Simulation summary

compound; space group; lab value; theory; result
tetragonal Sm-Pd-Ga compound SmPd₂Ga₂; I4/mmm; -; r2SCAN meta-GGA; bulk modulus 107 GPa
rhombohedral Ba₃CrB₃O₉; R3̄; -; r2SCAN+U; formation energy -2.97 eV/atom
rhombohedral potassium lead fluoride (K₄PbF₆); R3̄c; -; r2SCAN shifted to the HSE06 gap + spin-orbit coupling; "refractive index at long wavelengths 1.53; electronic permittivity 2.33; refractive index at 589 nm 1.54; birefringence at long wavelengths 0.011; birefringence at 589 nm 0.011; Abbe number 38"
tetragonal titanium palladium carbide (Ti₃PdC); I4/mcm; -; r2SCAN meta-GGA; "reflectance (450 nm) 54 %; reflectance (550 nm) 46 %; reflectance (633 nm) 49 %; reflectance (650 nm) 50 %"
triclinic MgMn₅TiP₆O₂₄; P1; -; r2SCAN+U; "mean Bader charge (Mg) 1.75 e; mean Bader charge (Mn) 1.76 e; mean Bader charge (Ti) 2.48 e; mean Bader charge (P) 3.89 e; mean Bader charge (O) -1.52 e"
cubic Cr-Mn-Fe-Ga compound CrMnFeGa; F4̄3m; -; r2SCAN meta-GGA; "log moment slope with log volume 0.92; hydrostatic bulk modulus 132 GPa"
PuHfH4; P4/mmm; -; r2SCAN meta-GGA; sizes of spin moments (with spin-orbit coupling, Pu) 4.16 μB
orthorhombic ordered Hg₀.₇₅Cd₀.₂₅S; Pmn2₁; -; r2SCAN+rVV10; "electron mass (along a) 0.051 m_e; electron mass (along b) 0.052 m_e; electron mass (along c) 0.056 m_e"
tetragonal ZrKFr₂OF₅; I4mm; -; HSE06 hybrid DFT; computed band gap 6.21 eV
TiCu3Zn; Cmcm; -; r2SCAN meta-GGA; "mean Bader charge (Ti) 1.37 e; mean Bader charge (Cu) -0.46 e; mean Bader charge (Zn) 0.01 e"
monoclinic bismuth vanadium oxide (Bi₄V₂O₁₁); Cm; Bi2VO5.5 (alloy): refractive index 2.4 (film, at 532 nm); r2SCAN shifted to the HSE06 gap; "refractive index at 589 nm (at 16° from a) 2.40; refractive index at 589 nm (at 14° from c) 2.43; refractive index at 589 nm (along b) 2.43"
Gd2PtBr2; R-3m; -; r2SCAN+rVV10; formation energy -1.66 eV/atom
tetragonal Y-Rh-Zn-In compound YRh₄ZnIn₂; P4/mmm; -; r2SCAN meta-GGA; "electrons per atom (filled shells, In 5s) 1.1; band centre from the Fermi level (filled shells, In 5s) -6.44 eV; electrons per atom (filled shells, In 5p) 2.1; band centre from the Fermi level (filled shells, In 5p) -3.32 eV"
Tl2F3; C2/m; -; r2SCAN meta-GGA; "energy above hull 59 meV/atom; cohesive energy 3.28 eV/atom; density 7.80 g/cm³; formation energy with spin-orbit coupling -1.864 eV/atom"
orthorhombic lithium silver magnesium fluoride (LiAgMgF₄); Imma; -; r2SCAN + spin-orbit coupling; r2SCAN gap with the coupling 2.68 eV
orthorhombic iron nitride (FeN); Pmmn; -; r2SCAN meta-GGA; "electron mass (along c) 2.1 m_e; electron mass (along b) 3.0 m_e; electron mass (along a) 3.8 m_e"
tetragonal Sr₁₁Ge₄N₆; P4/nbm; -; r2SCAN + spin-orbit coupling; r2SCAN gap with the coupling 0.29 eV
BaSr2Ni; Cmcm; -; r2SCAN+rVV10; "mean Bader charge (Ba) 0.61 e; mean Bader charge (Sr) 0.72 e; mean Bader charge (Ni) -2.06 e"
hexagonal Yb-Os compound YbOs₂; P6₃/mmc; -; r2SCAN meta-GGA; states at the Fermi level 1.44 per eV per atom
orthorhombic cesium scandium neptunium selenide (CsScNpSe₅); Cmcm; -; r2SCAN+rVV10; "hole mass (along a) 0.20 m_e; hole mass (along c) 0.67 m_e; hole mass (along b) 7.9 m_e"
CrO3; C2/c; CrO3 (Ama2): band gap 2.0 eV; r2SCAN+rVV10; computed least direct gap 2.59 eV
tetragonal cesium potassium titanium oxide (Cs₂K₂TiO₄); I4̄2m; -; HSE06 hybrid DFT; "computed least direct gap 4.27 eV; computed band gap with spin-orbit coupling 4.27 eV"
Cs2MnBr5; P4/mmm; -; r2SCAN+U+rVV10 shifted to the HSE06 gap; "refractive index at long wavelengths 1.93; electronic permittivity 3.74; refractive index at 589 nm 2.06; birefringence at long wavelengths 0.251; birefringence at 589 nm 0.434; onset of direct absorption at 1 per μm 1.54 eV"
monoclinic rubidium bismuth uranium telluride (Rb₃Bi₂UTe₆); C2/m; -; r2SCAN+rVV10; sizes of spin moments (with spin-orbit coupling, U) 2.64 μB